Calculated properties

Task: estimate the r2SCAN+rVV10 result for Cd(CH4N2S)2(SCN)2·2H2O (P-1).
Answer: N 2p PDOS per atom integrated over occupied states 4.0, normalized first moment of the occupied N 2p projected density of states about the VBM -4.91 eV, H 1s PDOS per atom integrated over occupied states 0.4, normalized first moment of the occupied H 1s projected density of states about the VBM -7.80 eV, S 3p PDOS per atom integrated over occupied states 4.4 and normalized first moment of the occupied S 3p projected density of states about the VBM -1.89 eV

Task: estimate the DFT (r2SCAN) result for monoclinic Cu2Mg2SbAs (Pm).
Answer: As 4s PDOS per atom integrated over occupied states 1.8, band center ε_4s − EF of occupied As states -11.69 eV, As 4p PDOS per atom integrated over occupied states 4.5 and band center ε_4p − EF of occupied As states -3.82 eV

Task: estimate the DFT (r2SCAN) result for orthorhombic europium titanium nitride EuTiN2 (Pmmn).
Answer: N 2p PDOS per atom integrated over occupied states 4.1 and band center ε_2p − EF of occupied N states -4.00 eV

Q: What does DFT (r2SCAN) give for orthorhombic Sc-Ru-Ga compound Sc6Ru5Ga (Immm)?
A: The Sc 3d PDOS per atom integrated over occupied states is 1.8, the band center ε_3d − EF of occupied Sc states is -1.88 eV, the Ru 4d PDOS per atom integrated over occupied states is 7.5, the band center ε_4d − EF of occupied Ru states is -1.81 eV, the Ga 4s PDOS per atom integrated over occupied states is 1.2 and the band center ε_4s − EF of occupied Ga states is -6.75 eV.

Task: estimate the DFT (r2SCAN) result for orthorhombic Sc-Hf-Ni-Al compound ScHfNi2Al4 (Amm2).
Answer: Sc 3d PDOS per atom integrated over occupied states 1.9, band center ε_3d − EF of occupied Sc states -2.06 eV, Hf 5d PDOS per atom integrated over occupied states 3.1, band center ε_5d − EF of occupied Hf states -2.40 eV, Ni 3d PDOS per atom integrated over occupied states 8.9 and band center ε_3d − EF of occupied Ni states -2.47 eV

Q: What does r2SCAN+U+rVV10 give for Co(AsF6)2 (P-1)?
A: The F 2p PDOS per atom integrated over occupied states is 5.5 and the normalized first moment of the occupied F 2p projected density of states about the VBM is -3.35 eV.

Q: What does DFT (r2SCAN) give for monoclinic scandium rhodium phosphide Sc3Rh7P4 (C2/m)?
A: The Sc 3d PDOS per atom integrated over occupied states is 1.8, the band center ε_3d − EF of occupied Sc states is -2.73 eV, the Rh 4d PDOS per atom integrated over occupied states is 8.2, the band center ε_4d − EF of occupied Rh states is -3.22 eV, the P 3p PDOS per atom integrated over occupied states is 3.6 and the band center ε_3p − EF of occupied P states is -5.29 eV.

Task: estimate the DFT (r2SCAN) result for tetragonal Fe-Pt-Ga compound FePt6Ga (P4/mmm).
Answer: Ga 4p PDOS per atom integrated over occupied states 2.2 and band center ε_4p − EF of occupied Ga states -5.01 eV

Task: estimate the r2SCAN+U result for tetragonal Nb2CuLaO7Cl (P4/mmm).
Answer: La 5d PDOS per atom integrated over occupied states 1.1, normalized first moment of the occupied La 5d projected density of states about the VBM -3.06 eV, La 4f PDOS per atom integrated over occupied states 0.2, normalized first moment of the occupied La 4f projected density of states about the VBM -1.96 eV, Cu 3d PDOS per atom integrated over occupied states 9.2 and normalized first moment of the occupied Cu 3d projected density of states about the VBM -3.55 eV

Q: What does r2SCAN+rVV10 give for Rb2Tl2SnBr6 (C2/m)?
A: The Rb 4p PDOS per atom integrated over occupied states is 6.0, the normalized first moment of the occupied Rb 4p projected density of states about the VBM is -10.17 eV, the Tl 6s PDOS per atom integrated over occupied states is 2.0, the normalized first moment of the occupied Tl 6s projected density of states about the VBM is -4.02 eV, the Tl 6p PDOS per atom integrated over occupied states is 0.8 and the Sn 5s PDOS per atom integrated over occupied states is 1.9.

Task: estimate the r2SCAN+U result for hexagonal barium calcium iron oxide Ba3CaFe2O9 (P6_3/mmc).
Answer: Ba 5p PDOS per atom integrated over occupied states 5.9, normalized first moment of the occupied Ba 5p projected density of states about the VBM -10.69 eV, Fe 3d PDOS per atom integrated over occupied states 5.6, normalized first moment of the occupied Fe 3d projected density of states about the VBM -5.22 eV, O 2p PDOS per atom integrated over occupied states 5.1 and normalized first moment of the occupied O 2p projected density of states about the VBM -2.02 eV

Q: What does r2SCAN+U give for Tutton's salt Cs2Ni(SO4)2·6H2O?
A: The S 3p PDOS per atom integrated over occupied states is 1.2, the normalized first moment of the occupied S 3p projected density of states about the VBM is -5.69 eV, the O 2p PDOS per atom integrated over occupied states is 5.0 and the normalized first moment of the occupied O 2p projected density of states about the VBM is -3.15 eV.

Task: estimate the DFT (r2SCAN) result for tetragonal silver tetrafluoroaurate (AgAuF4) (I4/mcm).
Answer: Ag 4d PDOS per atom integrated over occupied states 9.9, normalized first moment of the occupied Ag 4d projected density of states about the VBM -0.68 eV, Au 5d PDOS per atom integrated over occupied states 8.7, normalized first moment of the occupied Au 5d projected density of states about the VBM -3.84 eV, F 2p PDOS per atom integrated over occupied states 5.6 and normalized first moment of the occupied F 2p projected density of states about the VBM -4.30 eV

Q: What does r2SCAN+rVV10 give for Ca6Bi3P (C2/m)?
A: The Bi 6s PDOS per atom integrated over occupied states is 1.8, the normalized first moment of the occupied Bi 6s projected density of states about the VBM is -9.54 eV, the Bi 6p PDOS per atom integrated over occupied states is 4.9, the normalized first moment of the occupied Bi 6p projected density of states about the VBM is -0.90 eV, the P 3p PDOS per atom integrated over occupied states is 5.0 and the normalized first moment of the occupied P 3p projected density of states about the VBM is -1.76 eV.

Q: What does r2SCAN+rVV10 give for C12H14MgN4O10 (P-1)?
A: The C 2p PDOS per atom integrated over occupied states is 2.4, the normalized first moment of the occupied C 2p projected density of states about the VBM is -5.18 eV, the O 2p PDOS per atom integrated over occupied states is 4.8, the normalized first moment of the occupied O 2p projected density of states about the VBM is -2.73 eV, the N 2p PDOS per atom integrated over occupied states is 3.7 and the normalized first moment of the occupied N 2p projected density of states about the VBM is -6.10 eV.

Q: What does DFT (r2SCAN) give for monoclinic Ba-Ag-Au compound Ba7AgAu4 (Cm)?
A: The Ba 5p PDOS per atom integrated over occupied states is 6.0, the band center ε_5p − EF of occupied Ba states is -14.48 eV, the Ag 4d PDOS per atom integrated over occupied states is 9.9, the band center ε_4d − EF of occupied Ag states is -5.15 eV, the Au 5d PDOS per atom integrated over occupied states is 9.9 and the band center ε_5d − EF of occupied Au states is -4.69 eV.

Task: estimate the DFT (r2SCAN) result for rhombohedral strontium palladium platinum boride Sr3PdPt6B2 (R-3m).
Answer: Pd 4d PDOS per atom integrated over occupied states 9.5, band center ε_4d − EF of occupied Pd states -2.60 eV, Pt 5d PDOS per atom integrated over occupied states 9.0, band center ε_5d − EF of occupied Pt states -3.68 eV, B 2p PDOS per atom integrated over occupied states 2.6 and band center ε_2p − EF of occupied B states -5.27 eV

Q: What does r2SCAN+U give for rhombohedral Ni3Cr2TiP6O24 (R3)?
A: The Ni 3d PDOS per atom integrated over occupied states is 8.1, the band center ε_3d − EF of occupied Ni states is -2.78 eV, the Cr 3d PDOS per atom integrated over occupied states is 4.0, the band center ε_3d − EF of occupied Cr states is -2.87 eV, the Ti 3d PDOS per atom integrated over occupied states is 1.9 and the band center ε_3d − EF of occupied Ti states is -4.57 eV.

Q: What does DFT (r2SCAN) give for tetragonal Ba-Au-In-Sn compound BaAuIn2Sn (I4mm)?
A: The In 5p PDOS per atom integrated over occupied states is 2.2, the band center ε_5p − EF of occupied In states is -3.19 eV, the Sn 5s PDOS per atom integrated over occupied states is 1.5, the band center ε_5s − EF of occupied Sn states is -7.35 eV, the Sn 5p PDOS per atom integrated over occupied states is 3.1 and the band center ε_5p − EF of occupied Sn states is -2.59 eV.

Q: What does DFT (r2SCAN) give for Ti6GaSn2 (P-62m)?
A: The Sn 5s PDOS per atom integrated over occupied states is 1.4, the band center ε_5s − EF of occupied Sn states is -7.95 eV, the Sn 5p PDOS per atom integrated over occupied states is 3.2 and the band center ε_5p − EF of occupied Sn states is -2.74 eV.

Q: What does r2SCAN+rVV10 give for orthorhombic VAg3Se2S2 (Cmm2)?
A: The S 3p PDOS per atom integrated over occupied states is 4.7 and the normalized first moment of the occupied S 3p projected density of states about the VBM is -3.62 eV.

Q: What does DFT (r2SCAN) give for cubic barium silver tantalum oxide Ba4AgTa3O12 (Im-3m)?
A: The O 2p PDOS per atom integrated over occupied states is 5.0 and the normalized first moment of the occupied O 2p projected density of states about the VBM is -4.67 eV.

Task: estimate the DFT (r2SCAN) result for tetragonal Ca-Rh-Pt-Ga compound CaRhPtGa2 (P4/nmm).
Answer: Rh 4d PDOS per atom integrated over occupied states 8.5, band center ε_4d − EF of occupied Rh states -2.27 eV, Pt 5d PDOS per atom integrated over occupied states 9.1, band center ε_5d − EF of occupied Pt states -3.67 eV, Ga 4s PDOS per atom integrated over occupied states 1.3 and band center ε_4s − EF of occupied Ga states -6.77 eV

Q: What does DFT (r2SCAN) give for BaYAuSi3 (Fmmm)?
A: The Si 3p PDOS per atom integrated over occupied states is 3.2 and the band center ε_3p − EF of occupied Si states is -3.56 eV.